Simulation summary

crystal & case & theory & remark & result \\
\hline
Ir(111), with a quarter layer of O in fcc hollows (2×2) & band of the antisymmetric Ru-C stretch of CH bonded to two C and Ru (4 modes per cell) at the reacting site after the step RuCp2 → C10H9Ru* + H* (RuCp2 dissociates at a C-H bond of a ring), 1.0 nm² cell & rev-vdW-DF2 & such values missed their lab check in r2SCAN+rVV10; the product may have lower forms & intensity-weighted band centre (harmonic) 385 cm⁻¹ \\
clean aluminum (111) surface & ordered monolayer of the phosphonic acid C12H27O3P (R-PO(OH)2 → RPO3H* + ½ H2, R = dodecyl), grafting density 4.84 molecules/nm², 1 per simulation cell & r2SCAN+rVV10 on rev-vdW-DF2 geometries & this kind of calculation missed its lab check; such changes were mostly too negative; a thicker slab binds a little more weakly & ΔΦ -2.24 eV \\
F-terminated monoclinic HfO$_{2}$(001) (7.6 bridging F/nm²) & C atom (bonded to O and Mo; one of 6 alike) of intact adsorbed Mo(CO)6, adsorbate coverage of 0.95 per nm² & r2SCAN on r2SCAN+rVV10 geometries & one of several forms of this termination; the surface is metastable, as it has a lower form & Q$_{Bader}$ of C (ground state) 0.92 e; final-state Bader charge of C, including the core-hole charge 0.41 e; change in adsorbate Bader electron population from the ground state to the core-hole state (overestimates electron transfer) 0.08; spread of initial-state C 1s binding-energy shifts over like sites (maximum minus minimum) 0.46 eV \\
atomic Cl adsorbed on Si-terminated CoSi2(111) precovered with 4.0 (Cp) per nm² & 1.49 nm² of surface per periodic cell & RPBE//rev-vdW-DF2 & the same calculation in rev-vdW-DF2 missed its lab check on clean surfaces; the surface itself rearranges; the layer rearranges into a lower form than its reference & adsorption energy E$_{ads}$ (negative = bound) -2.59 eV \\